RuCl2(CO)3* → RuCl(CO)3* + Cl* on Ru(0001) already carrying 11.8 × 10¹⁴ Si adatoms/cm², slab cell with a surface area of 1.02 nm² by harmonic transition-state theory on r²SCAN+rVV10//rev-vdW-DF2 (remark: the same calculation in rev-vdW-DF2 missed its lab check on clean surfaces' barriers; the surface itself rearranges; an adsorbed state may be short-lived; it may split as it lands; the layer has a lower arrangement that the search missed; an earlier saddle may be higher; may be too fast, as any rise to the separated fragments isn't counted) → log10 of the forward rate constant in s⁻¹ at 200 °C 11.9, log10 of the forward rate constant in s⁻¹ at 300 °C 12.1, log10 of the forward rate constant in s⁻¹ at 400 °C 12.2
In-Ga-O in the amorphous phase (In:Ga at. ratio 1:1), In atom (bonded to 6 O; 3.54 Å from the defect) at an O vacancy holding two H (charge +2; as one H on metal and a hydroxyl; the missing O was bonded to 2 In and 1 Ga; nearest metals Ga at 1.8 Å, In at 2.3 Å, In at 2.9 Å, In at 3.7 Å and Ga at 3.7 Å) by HSE06 on r²SCAN geometries (remark: such values missed their lab check, which had only other elements; a learned potential made the glass) → ¹¹⁵In NMR quadrupolar coupling parameter C_Q 183 MHz
polar orthorhombic (Pca21) Hf0.5Zr0.5O2 with Sr on 6.25% of the cation sites and Nb on 12.5% of the cation sites, stress-free, one quasi-random Hf13Zr13Nb4Sr2O64 cell, single domain, axis 1 the long one and 3 along the polarization as counted from fluorite by DFT (r2SCAN) (remark: not checked against measurements) → C44 76 GPa, C55 65 GPa, C66 100 GPa
RhSi [Pnma], Os incorporated on the Rh sublattice, Δμi ≤ 0 and vacancy E_f ≥ 0 as the only bounds on the rich limits, no limits from other compounds by optB86b-vdW on r²SCAN geometries (remark: not checked against measurements) → dissolution energy of Os from bulk Os (Rh-rich) 1.02 eV, dissolution energy of Os from bulk Os (Si-rich) -0.54 eV
splitting of RhH(CO)4* into RhH(CO)3* and CO* on the (111) face of rhodium with preadsorbed oxygen at 7.9 × 10¹⁴ cm⁻², slab cell with a surface area of 1.01 nm² by harmonic transition-state theory on RPBE//rev-vdW-DF2 (remark: the layer rearranges into a higher form than its reference, and a lower one may exist; the search may have missed a lower arrangement of the layer; no saddle, and the path may rise further; may be too fast, as any rise to the separated fragments isn't counted) → log10 of the reactive uptake coefficient at 300 °C, excluding site blocking by the layer -11.5
MgO [Fm-3m], Mg primary knock-on atom (PKA), PKA bonded to 6 O, 184-atom supercell, 0 K, recoil along [-1 -0.88 -0.23], 42° from the direction to a bonded neighbor, impact parameter 0.6 Å relative to the Mg atom 2.9 Å ahead by r²SCAN molecular dynamics (remark: not checked against measurements; may depend on the cell's size, as an interstitial ended nearer an image of its vacancy) → stored energy of the relaxed damage for a recoil energy of 74 eV 10.02 eV
aqueous conversion of [Hf(C9H6NO)(OH)3(H2O)] (distorted octahedral, singlet, ligand bound by 1 phenolic O and 1 ring N) to [Hf(C9H6NO)(OH)3(H2O)2] (octahedral, singlet, ligand bound by 1 phenolic O), balanced by liquid water; ligand, in any protonation state: 8-hydroxyquinolinate by ωB97M-V/SMD//B3LYP-D4 with no outer waters (remark: not checked against measurements) → standard-state Gibbs free energy change (25 °C) 22.7 kJ/mol
alpha-Al2O3 [R-3c], Ge incorporated on the Al sublattice next to an O vacancy defect, M_tot = 0 μ_B at q = +1, M_tot = 1 μ_B at q = 0 by DD-r²SCAN (remark: such values missed their lab check) → PL FWHM (0 K, electron capture, initial charge +1) 0.71 eV, 0 K emission peak width (FWHM) for capture of a VBM hole by the 0 charge state 0.72 eV
dissociation of adsorbed SiHCl3 into SiHCl2* and Cl* on Si-terminated WSi2(112) (tetragonal phase) bearing 9.6 CO per nm², slab cell with a surface area of 1.24 nm² by RPBE//rev-vdW-DF2 (remark: the layer has a lower arrangement that the search missed; the surface itself rearranges; counts from the reactant's rearranged layer; the top may be too high, as its layer is in a higher form than the reactant's; the search may have missed a lower arrangement of the layer; may include a further rebuilding of the surface; the layer is metastable; it binds differently on the clean surface) → change in transition-state energy from the clean surface, with both energies relative to the gas 1.53 eV
amorphous form of Ga2O3, Ga atom (bonded to 4 O at 1.82 to 1.88 Å) (the lower in coupling of 2 such), undefected host, quenched structure no. 6 by r²SCAN with semicore states (remark: such values missed their lab check; a learned potential made the glass; the sign means little, as η is near 1) → ⁷¹Ga quadrupole coupling constant (C_Q) -13.0 MHz
near-interfacial V_O defect with one S atom added, a-HfO2 on a-InGaZnO4, z = 5.7 Å into amorphous HfO2, with z = 0 at interface 1 by DFT (r2SCAN) (remark: one site in one model; one charge is only metastable; the defect moves or rebonds away from this site; includes a wider rearrangement of the stack; its depth differs with its charge; the same calculation in HSE06 missed its lab check) → E(+2/+1) − EV, with EV of amorphous InGaZnO4 2.64 eV
clean silver (111) surface, ordered monolayer of the amine C18H39N (R-NH2 → RNH2*, R = octadecyl), grafting density 4.63 molecules/nm², 1 per simulation cell by optB88-vdW on rev-vdW-DF2 geometries (remark: not checked against measurements) → reaction energy per molecule relative to the uncoated surface and gas-phase molecules (negative = favorable) -2.54 eV
amorphous In-Zn oxide (In:Zn = 2:1), O atom (bonded to 3 In and 1 Zn; 3.99 Å from the defect) at interstitial H (charge -1; as H on metal; nearest metals In at 1.9 Å, In at 2.0 Å, In at 2.2 Å, In at 3.0 Å and Zn at 3.3 Å) by LAK on r²SCAN geometries (remark: such values missed their lab check; a learned potential made the glass; usually not the lowest form at this charge; includes a lasting rearrangement of the glass) → ¹⁷O QCC (C_Q) -3.27 MHz
β-Si3N4(0001) (NH2: 6.0/nm², NH: 6.0/nm²), reaction Al-N-H* + AlCl3 → Al-N-AlCl2* + HCl (next cycle's ligand exchange; following N-H* + AlMe3 → N-AlMe2* + CH4 and then N-AlMe2* + NH3 → N-AlMe(NH2)* + CH4 and then N-AlMe(NH2)* + NH3 → N-Al(NH2)2* + CH4; the grafted Al is bonded to one N and two NH2 of the surface), A_cell = 1.50 nm² by r²SCAN+rVV10 (remark: not checked against measurements) → reactant adsorption energy (negative if bound) -2.79 eV, energy of the separated products relative to the separated reactants -1.00 eV, relative energy of the adsorbed product state before desorption (separated reactants = 0) -1.92 eV, desorption energy E_des of the gaseous product 0.93 eV
zinc-blende GaP [F-43m], Cd on Ga's site next to Mg on Ga's site, charge -1, spin 1/2, about Cs symmetry by hybrid DFT (HSE06) → combined contribution of all cadmium atoms to the net spin magnetisation 0.04 electrons, combined contribution of all gallium atoms to the net spin magnetisation 0.04 electrons, combined contribution of all magnesium atoms to the net spin magnetisation 0.03 electrons, combined contribution of all phosphorus atoms to the net spin magnetisation 0.89 electrons
interstitial H near the interface of non-crystalline SiO2 on β-Ga2O3(-201), 5.2 Å into the β-Ga2O3 from interface 2, bonded to 1 O at charge +1, bonded to 2 Ga at charge -1 by hybrid DFT (HSE06) (remark: one site in one model; one charge is only metastable; the H stays a proton, with its electrons on the stack's own atoms; this method missed its lab check) → vertical level above valence band of β-Ga2O3 (charge 0 to +1) 3.22 eV, Franck-Condon relaxation energy in charge state +1 after the vertical transition from 0 1.39 eV, 1D configuration coordinate offset ΔQ, charge states +1/0 3.5 amu^½ Å
α-cristobalite SiO2(101) slab with single (Q3) silanols at a coverage of 4.9 nm⁻², O atom (in C5H5FeO3; bonded to 2 O) of the adsorbed product of the step O-Fe(C5H5)* + O3 → O-Fe(C5H5O3)* (earlier: FeCp2 binds at O-H and loses Cp as CpH), adsorbed at a surface density of 0.61 × 10¹⁴ per cm² by PBEsol ΔSCF on r²SCAN+rVV10 geometries (remark: its lab check passed, but had no case like this; the product may have lower forms; less sure, as electrons probably drifted into a level that the hole pulls down) → EB(O 1s) (adsorbate-free surface E_vac = 0, calibrated to one experimental line) 540.39 eV, O 1s binding energy shift relative to the substrate peak 2.44 eV
an O vacancy holding one H in amorphous In-Hf-Zn oxide (In:Hf:Zn = 3:1:2), mean over sites, Fermi level at the conduction band minimum, against ½O2 and ½H2 by HSE06 (relaxed in HSE06) (remark: a learned potential made the glass; not checked against measurements) → formation energy at charge +1 3.53 eV
ferroelectric orthorhombic HfO2, C incorporated on the O sublattice next to Mg incorporated on the Hf sublattice, charge +1, at a 3-fold site of O, C1 symmetry, local vibrational mode: the highest of 2 by DFT (r2SCAN) (remark: its lab check passed, but had no case like this) → ¹²C→¹³C isotope shift of the harmonic frequency for the defect's C atom -29.1 cm^-1, harmonic isotopic shift on replacing ¹⁶O with ¹⁸O at a site 1.40 Å from the defect's C -12.8 cm^-1
zinc-blende GaAs [F-43m], Ta interstitial, M_tot = 2 μ_B at q = +1, M_tot = 1 μ_B at q = 0 by r²SCAN + one-dimensional multiphonon theory with HSE06 coupling (remark: the carrier changes its orbital on the way; one charge would lose its carrier to a band; other routes probably dominate; depends on where the coupling is taken; such values missed their lab check badly, and real capture can be far faster) → direct non-radiative multiphonon capture cross-section for electrons at 300 K, defect initially in charge state +1 1.5e-19 cm²
In-Zn-O in the amorphous phase (In:Zn at. ratio 1:2), Zn atom (bonded to 4 O; 2.92 Å from the defect) at an O vacancy (charge +2; the missing O was bonded to 1 In and 3 Zn; nearest metals Zn at 2.1 Å, Zn at 2.3 Å, In at 2.6 Å, Zn at 2.9 Å and Zn at 2.9 Å) by HSE06 on r²SCAN geometries (remark: such values missed their lab check; a learned potential made the glass) → ⁶⁷Zn quadrupolar coupling constant C_Q 23.6 MHz
amorphous oxide with a metal composition of In:Ga:Zn = 2:1:3, In atom (bonded to 5 O; to 4 O without the defect; 3.38 Å from the defect) at an O vacancy holding two H (charge 0; as two H on metals; the missing O was bonded to 3 In and 1 Zn; nearest metals In at 2.0 Å, In at 2.1 Å, Zn at 2.5 Å, In at 2.6 Å and Zn at 3.2 Å) by DFT (r2SCAN) (remark: not checked against measurements; a learned potential made the glass; with the core hole its sign may differ) → initial-state In 1s core-level binding energy shift relative to the In average in the defect-free film 0.28 eV, In 1s binding energy shift in the initial-state approximation, relative to the same atom without the defect -0.02 eV
4H-SiC [P63mc], Al incorporated on the Si sublattice next to Al incorporated on the Si sublattice, at two h-type Si lattice sites, spin moment 1 μB in the -1 charge state and 0 μB in the -2 charge state by HISS (remark: the pair isn't bound at some charges) → mass-weighted lattice relaxation ΔQ between the -1 and -2 charge states 0.90 amu^½ Å, ΔR_max between charge states -1 and -2 0.08 Å
cluster of 3 Au atoms on Si(111) terminated by a single H on each top Si atom, minimum-energy geometry found, adsorbate–surface reaction allowed by rev-vdW-DF2 (remark: the same calculation in r2SCAN+rVV10 missed its lab check; it reacts with the surface, and a lower structure may well be missing) → energy released per atom when isolated adatoms aggregate into the cluster (positive if exothermic) 0.95 eV
wurtzite ZnO, Ag incorporated on the Zn sublattice next to a Li interstitial, charge +1, spin 1/2, about Cs symmetry, nucleus: Zn with 4 O at 1.95 to 1.99 Å, 2.97 Å from the atom with the most spin, mean of 2 alike by DD-PBE0 on HSE06 geometries (remark: the isotropic part lacks core polarization) → isotropic hyperfine coupling constant of ⁶⁷Zn -6.70 MHz, ⁶⁷Zn anisotropic hyperfine constant b (A∥ = a + 2b) -0.84 MHz
adsorption system of SiHCl3 on hydroxylated In2O3(111) (bixbyite), 3.4 bridging OH nm^-2, associative (non-dissociative) adsorption at 0.56 nm⁻² by r²SCAN+rVV10 → surface distortion energy 0.92 eV, E_def(adsorbate) 2.83 eV, interaction energy (E_int) of the distorted fragments, adsorbate and surface -5.24 eV, dispersion component of the adsorption energy from the nonlocal correlation functional -0.43 eV, ZPE change on adsorption 0.04 eV, maximum harmonic frequency of the adsorbate 2072 cm^-1
monoclinic ZrO2 [P21/c], Nb on Zr's site next to a vacancy of O, charge -2, spin 1/2, on the O site with 4 Zr at a mean 2.21 Å, about C1 symmetry, nucleus: Zr with 6 O at 2.02 to 2.35 Å, 3.13 Å from the atom with the most spin by r²SCAN on HSE06 geometries (remark: hardly checked against measurements for such a metal; the isotropic part is numerically unsure by about 3 MHz; the isotropic part lacks core polarization; in a test radical the isotropic part was over 25% off the all-electron value) → isotropic ⁹¹Zr HFCC 9.79 MHz
the reaction AlH(N(CH3)3)* → Al(N(CH3)3)* + H* on Al-terminated Ni2Al3(10-11) by r²SCAN+rVV10//rev-vdW-DF2 (remark: the same calculation in rev-vdW-DF2 missed its lab check) → forward activation barrier from the adsorbed reactant 0.33 eV
interstitial Ag near the interface of amorphous HfO2 on amorphous InGaZn4O7, 3.7 Å into the amorphous InGaZn4O7 from interface 2, bonded to 4 O at charge +5, bonded to 3 O + 3 Zn at charge +1 by HISS (remark: one site in one model; a metastable level in HSE06; includes a wider rearrangement of the stack; involves a charge at which the stack's own anions bond to each other; the defect moves or rebonds away from this site; not converged with the cell's size; its depth differs with its charge) → E(+5/+4) − EV, with EV of amorphous InGaZn4O7 1.25 eV
clean iridium (111) surface, ordered monolayer of the phosphonic acid C12H24F3O3P (R-PO(OH)2 → RPO3H* + ½ H2, R = 12,12,12-trifluorododecyl), grafting density 4.49 molecules/nm², 2 per simulation cell by r²SCAN+rVV10 on rev-vdW-DF2 geometries (remark: not checked against measurements) → WF of the uncoated surface 5.64 eV
a single Al adatom on monolayer WS2 by r²SCAN+rVV10 (remark: this method missed its lab check on metal adatoms) → adatom adsorption energy E_ads (gas-phase atom as zero, negative if bound) -1.095 eV
wurtzite AlN [P63mc], Mg on Al's site next to a vacancy of Al, net spin 2 μB at charge -2 and 1 μB at charge -3 by HISS (remark: the pair isn't bound at some charges; such values missed their lab check) → photon energy of vertical emission on electron capture at charge -2, if radiative 2.30 eV, vertical optical ionization energy, electron to the conduction band, initial charge state -3 4.10 eV, vertical PL energy, valence band hole captured by the defect at q = -3 2.52 eV, vertical absorption energy for exciting a valence band electron to the defect at charge -2 4.31 eV